crystal  system  theory  remark  result
SiF4 adsorbed on chlorinated monoclinic HfO2(-111), with 2.3 terminal Cl and 6.9 bridging Cl per nm²  coverage 0.76 per nm², intact  r²SCAN+rVV10  not checked against measurements  adsorption energy (negative if bound) -0.29 eV
GaEt3 adsorbed on Ru(0001), with a full layer of H in fcc hollows  coverage 0.99 × 10¹⁴ cm⁻², molecular state  r²SCAN+rVV10  not checked against measurements  adsorption energy (negative if bound) -0.85 eV
SiI3CH3 adsorbed on Si-terminated NbSi2(10-12)  -  RPBE//rev-vdW-DF2  the same calculation in rev-vdW-DF2 missed its lab check; an adsorbed state has a lower form, perhaps behind a barrier  adsorption energy (negative if bound) 0.37 eV; formation energy (against CH4(g), SiH4(g), HI(g) and H2(g)) -1.22 eV
adsorbed ClF3 on Si(111):H with every surface Si site bearing one H  coverage 0.87 × 10¹⁴ cm⁻², molecular state  ωB97M-V//r²SCAN+rVV10  not checked against measurements; at best metastable, as a reacted form is lower in r2SCAN+rVV10  adsorption energy (negative if bound) -0.03 eV